Task: estimate the rev-vdW-DF2 result for Nb on W's site beside O on Se's site in free-standing monolayer 2H-WSe2 (remark: a carrier spreads over the cell; a lower bound, as the guest's own compounds aren't counted; not checked against measurements).
Answer: charge-neutral defect formation energy for tungsten-rich growth, with niobium from the body-centered cubic metal and oxygen from O2 gas -3.54 eV and charge-neutral defect formation energy for selenium-rich growth, with niobium from the body-centered cubic metal and oxygen from O2 gas -4.28 eV

Q: What does r²SCAN+rVV10 give for free-standing 1T-SnSe2 monolayer with Sb at the Se site (remark: depends on the cell's size; not checked against measurements)?
A: The E_f^0 referenced to solid antimony and solid selenium is 1.72 eV.

Task: estimate the HSE06 result for Nb substituting for Mo next to C substituting for S in free-standing single-layer 2H-MoS2 (remark: a lower bound, as the guest's own compounds aren't counted; not checked against measurements).
Answer: formation energy when neutral (Mo-rich, with Nb from bcc Nb and C from graphite) 2.12 eV and formation energy when neutral (S-rich, with Nb from bcc Nb and C from graphite) 0.66 eV

Task: estimate the r²SCAN+rVV10 result for Si on Se's site in free-standing monolayer 1T-ZrSe2 (remark: depends on the cell's size; a carrier spreads over the cell; not checked against measurements).
Answer: formation energy when neutral (from diamond-structure Si and solid Se) 4.39 eV

Task: estimate the rev-vdW-DF2 result for Ru_Se point defect in suspended monolayer 2H-MoSe2 (remark: a lower bound, as the guest's own compounds aren't counted; not checked against measurements).
Answer: neutral defect formation energy under Mo-rich conditions, with μ_Ru referenced to hcp Ru 3.81 eV and neutral defect formation energy under Se-rich conditions, with μ_Ru referenced to hcp Ru 4.73 eV

Task: estimate the r²SCAN+rVV10 result for CH on S's site in free-standing monolayer GaS (remark: not checked against measurements).
Answer: formation energy when neutral (from graphite, H2 gas and α-S) 3.15 eV

Task: estimate the HSE06 result for W on Hf's site beside a vacancy of S in free-standing monolayer 1T-HfS2 (remark: depends on the cell's size; a lower bound, as the guest's own compounds aren't counted; not checked against measurements).
Answer: E_form of the neutral defect, Hf-rich, W reference: bcc bulk 4.83 eV and E_form of the neutral defect, S-rich, W reference: bcc bulk 2.18 eV

Task: estimate the r²SCAN+rVV10 result for OH on S's site in free-standing monolayer PdS2 (pentagonal) (remark: a lower bound, as the guest's own compounds aren't counted; not checked against measurements).
Answer: formation energy in the neutral charge state in the S-rich limit, with O and H referenced to gas-phase O2 and H2, respectively -0.36 eV and formation energy in the neutral charge state in the Pd-rich limit, with O and H referenced to gas-phase O2 and H2, respectively -0.68 eV